Calculated properties

Compound & Case & Method & Remark & Result \\
\hline
the reaction RhCl(PF3)2* + B* → Rh(PF3)2* + BCl* on Rh(100) & - & harmonic transition-state theory on r2SCAN+rVV10//rev-vdW-DF2 & the same calculation in rev-vdW-DF2 missed its lab check on barriers; a bond is so stretched that an adsorbate may be little more than its pieces; the barrier may be far too high, as the path may not begin at the reactant's lowest pose & 200 °C forward rate constant per site at unit coverages, log10(k/s⁻¹) 0.2; 300 °C forward rate constant per site at unit coverages, log10(k/s⁻¹) 2.3; 400 °C forward rate constant per site at unit coverages, log10(k/s⁻¹) 3.9 \\
the reaction Ni(tmeda)Cl2* → Ni(CH3N(CH3)CH2CHN(CH3)CH3)Cl2* + H* on Al/Ni-terminated NiAl(110) precovered with 7.3 CH3 per nm² & 1.64 nm² cell, tmeda: tetramethylethylenediamine & harmonic transition-state theory on optB88-vdW//rev-vdW-DF2 & the same calculation in rev-vdW-DF2 missed its lab check on clean surfaces' barriers; may be too fast, as any rise to the separated fragments isn't counted & base-10 logarithm of the forward reaction rate constant in s⁻¹ at 200 °C -15.9; base-10 logarithm of the forward reaction rate constant in s⁻¹ at 300 °C -10.7; base-10 logarithm of the forward reaction rate constant in s⁻¹ at 400 °C -7.1; log10 of the reactive sticking coefficient at 300 °C, neglecting site blocking by the layer -16.8 \\
the reaction IrCp(CO)2* → Ir(cyclo[CCHCHCHCH])(CO)2* + H* on Ir(211) precovered with 7.7 O per nm² & 1.82 nm² cell & harmonic transition-state theory on optB88-vdW//rev-vdW-DF2 & the same calculation in rev-vdW-DF2 missed its lab check on clean surfaces' barriers; an adsorbed state may be short-lived; may be too fast, as any rise to the separated fragments isn't counted; further bonds break past the saddle & base-10 logarithm of the forward reaction rate constant in s⁻¹ at 200 °C 6.6; base-10 logarithm of the forward reaction rate constant in s⁻¹ at 300 °C 7.7; base-10 logarithm of the forward reaction rate constant in s⁻¹ at 400 °C 8.6 \\
reaction of adsorbed MoOF₄ with adsorbed Zn to give adsorbed MoOF₃ and adsorbed ZnF on Mo(110) pre-covered with 14.3 Zn atoms per nm² & supercell area of 1.12 nm² & harmonic transition-state theory on r2SCAN+rVV10//rev-vdW-DF2 & the same calculation in rev-vdW-DF2 missed its lab check on clean surfaces' barriers; the barrier may be too low, as DFT didn't follow the whole path; DFT didn't follow the whole path; may be too fast, as any rise to the separated fragments isn't counted & 200 °C forward rate constant per site at unit coverages, log10(k/s⁻¹) 10.7; 300 °C forward rate constant per site at unit coverages, log10(k/s⁻¹) 11.1; 400 °C forward rate constant per site at unit coverages, log10(k/s⁻¹) 11.3 \\
the reaction H2* → 2 H* on Ru(0001) precovered with 1.9 Me-amd per nm² & 1.59 nm² cell, Me-amd: N,N'-dimethylacetamidinate & harmonic transition-state theory on optB88-vdW//rev-vdW-DF2 & the same calculation in rev-vdW-DF2 missed its lab check on clean surfaces' barriers & base-10 logarithm of the forward reaction rate constant in s⁻¹ at 200 °C 12.7; base-10 logarithm of the forward reaction rate constant in s⁻¹ at 300 °C 12.8; base-10 logarithm of the forward reaction rate constant in s⁻¹ at 400 °C 12.8; log10 of the reverse reaction rate per site in s⁻¹ at unit coverages and 300 °C 7.3; log10 of the reactive sticking coefficient at 300 °C, neglecting site blocking by the layer 0.0 \\
reaction Co(tmeda)Cl* → CoCl* + tmeda* on Co/Si-terminated CoSi2(110) & tmeda: tetramethylethylenediamine & harmonic transition-state theory on rev-vdW-DF2 & this method missed its lab check on barriers; DFT didn't follow the whole path & base-10 logarithm of the forward reaction rate constant in s⁻¹ at 200 °C 3.9; base-10 logarithm of the forward reaction rate constant in s⁻¹ at 300 °C 5.4; base-10 logarithm of the forward reaction rate constant in s⁻¹ at 400 °C 6.5; log10 of the reverse reaction rate per site in s⁻¹ at unit coverages and 300 °C -0.9 \\
CFCCHC(CF₂)O* → CF₂CCHCCF* + O*, Al/Cu-terminated θ-CuAl₂(101) & - & harmonic transition-state theory on r2SCAN+rVV10//rev-vdW-DF2 & the same calculation in rev-vdW-DF2 missed its lab check on barriers; the surface itself rearranges & base-10 logarithm of the forward reaction rate constant in s⁻¹ at 200 °C 6.1; base-10 logarithm of the forward reaction rate constant in s⁻¹ at 300 °C 7.4; base-10 logarithm of the forward reaction rate constant in s⁻¹ at 400 °C 8.3 \\
the reaction SiI* → I* + Si* on Si/Ti-terminated C54-TiSi2(131) (axes a < b < c) & - & harmonic transition-state theory on rev-vdW-DF2 & this method missed its lab check on barriers; no saddle was found on the path & base-10 logarithm of the forward reaction rate constant in s⁻¹ at 200 °C 13.0; base-10 logarithm of the forward reaction rate constant in s⁻¹ at 300 °C 13.1; base-10 logarithm of the forward reaction rate constant in s⁻¹ at 400 °C 13.1; log10 of the reverse reaction rate per site in s⁻¹ at unit coverages and 300 °C 8.6 \\
splitting of surface-bound AlH₂(acac) into AlH₂ and acac adsorbates on the RuAl(110) surface terminated by aluminum and ruthenium & acac: acetylacetonate & harmonic transition-state theory on optB88-vdW//rev-vdW-DF2 & the same calculation in rev-vdW-DF2 missed its lab check on barriers; only an estimate, as no saddle converged & base-10 logarithm of the forward reaction rate constant in s⁻¹ at 200 °C -14.5; base-10 logarithm of the forward reaction rate constant in s⁻¹ at 300 °C -10.1; base-10 logarithm of the forward reaction rate constant in s⁻¹ at 400 °C -7.1; log10 of the reverse reaction rate per site in s⁻¹ at unit coverages and 300 °C 1.4; log10 of the reaction probability per gas-surface collision at 300 °C 0.0 \\
the reaction NiCp(NO)* → Ni(cyclo[CCHCHCHCH])(NO)* + H* on Ni/Si-terminated NiSi(111) precovered with 1.9 (Cp) per nm² & 1.54 nm² cell & harmonic transition-state theory on rev-vdW-DF2 & this method missed its lab check on clean surfaces' barriers; may be too fast, as any rise to the separated fragments isn't counted & base-10 logarithm of the forward reaction rate constant in s⁻¹ at 200 °C -0.7; base-10 logarithm of the forward reaction rate constant in s⁻¹ at 300 °C 1.6; base-10 logarithm of the forward reaction rate constant in s⁻¹ at 400 °C 3.3; log10 of the reactive sticking coefficient at 300 °C, neglecting site blocking by the layer 0.0 \\
surface reaction SiH₃SiH₂SiH₂* → SiH₃SiH₂* + SiH₂* on tetragonal MoSi₂(110) (Mo/Si termination) & - & harmonic transition-state theory on RPBE//rev-vdW-DF2 & a bond is so stretched that an adsorbate may be little more than its pieces & base-10 logarithm of the forward reaction rate constant in s⁻¹ at 200 °C 7.8; base-10 logarithm of the forward reaction rate constant in s⁻¹ at 300 °C 8.7; base-10 logarithm of the forward reaction rate constant in s⁻¹ at 400 °C 9.4 \\
dissociation of adsorbed Al(CH₃)₂ClI into adsorbed Al(CH₃)ClI and CH₃ on Al/Cu-terminated η2-CuAl(001) (axis setting b < c < a) & - & harmonic transition-state theory on r2SCAN+rVV10//rev-vdW-DF2 & the same calculation in rev-vdW-DF2 missed its lab check on barriers & base-10 logarithm of the forward reaction rate constant in s⁻¹ at 200 °C 2.4; base-10 logarithm of the forward reaction rate constant in s⁻¹ at 300 °C 4.1; base-10 logarithm of the forward reaction rate constant in s⁻¹ at 400 °C 5.3; log10 of the reverse reaction rate per site in s⁻¹ at unit coverages and 300 °C -1.0 \\